At the r2SCAN level, monoclinic PdPt2PTe [P2_1/m] shows a mean distance from the P site to its 7 nearest neighbours of 2.534 Å.